Calculated properties

At the RPBE//r²SCAN+rVV10 level, the reaction Hf* + CO(g) → Hf(CO)* at a top Hf atom (originally bonded to 5 F and 1 O) on amorphous-phase HfO2, θ(F) = 6.7 nm⁻² (1.19 nm^2 surface supercell) (remark: not checked against measurements; a state may be metastable; one patch of a glass that a learned potential made; the surface is metastable, as it has a lower form) shows a reaction energy of the ligand's uptake of 0.55 eV. According to rev-vdW-DF2//r²SCAN+rVV10, the reaction In(NMe2)2* + F* + HNMe2(g) → In(NMe2)3* + HF(g) at a top In atom (originally bonded to 3 O and 3 F) on fluorinated (111) facet of bixbyite In2O3 carrying 3.4 F per square nanometre (1.78 nm^2 surface supercell) (remark: not checked against measurements; a state may be metastable) has a reaction energy of the ligand's uptake of 1.35 eV. According to HSE06-D3(BJ)//r²SCAN+rVV10, the reaction Al* + F* + Sn(acac)2(g) → Al(acac)* + SnF(acac)(g) at a top Al atom (originally bonded to 5 F) on α-AlF3(11-20) (1.39 nm² cell) (remark: not checked against measurements) has a reaction energy of the ligand's uptake of -1.74 eV. At the RPBE//r²SCAN+rVV10 level, the reaction Ga(HCOO)* + HCOOH(g) → Ga(HCOO)2* + H* (on O) at a top Ga atom (originally bonded to 3 O) on unmodified β-Ga2O3(010) surface (1.37 nm^2 surface supercell) (remark: not checked against measurements; a state may be metastable; the surface is metastable, as it has a lower form) shows a reaction energy of the ligand's uptake of -1.51 eV. According to HSE06-D3(BJ)//r²SCAN+rVV10, the reaction Zr(C2H5)* + F* + C2H6(g) → Zr(C2H5)2* + HF(g) at the added Zr atom (originally bonded to 6 F) on β-ZrF4(100) carrying one extra ZrF4 formula unit (1.54 nm^2 surface supercell) (remark: not checked against measurements) has a reaction energy of the ligand's uptake of 2.20 eV. According to ωB97M-V//r²SCAN+rVV10, the reaction Zr* + F* + CH4(g) → Zr(CH3)* + HF(g) at a top Zr atom (originally bonded to 6 F) on β-ZrF4(-111) (1.80 nm² cell) (remark: not checked against measurements) has a reaction energy of the ligand's uptake of 2.45 eV. According to ωB97M-V//r²SCAN+rVV10, the reaction Al* + F* + SiCl4(g) → AlCl* + SiFCl3(g) at a top Al atom (originally bonded to 3 O and 3 F) on surface-fluorinated α-Al2O3(0001), 15.3 F nm⁻² (1.37 nm^2 surface supercell) (remark: not checked against measurements) has a reaction energy of the ligand's uptake of 0.55 eV. At the RPBE//r²SCAN+rVV10 level, the reaction Zn(PMe3)* + PMe3(g) → Zn(PMe3)2* at a top Zn atom (originally bonded to 4 F and 1 O) on fluorinated wurtzite ZnO(10-10), with 11.9 F per nm² (1.34 nm² cell) (remark: not checked against measurements; a state may be metastable; the surface is metastable, as it has a lower form) shows a reaction energy of the ligand's uptake of -1.19 eV.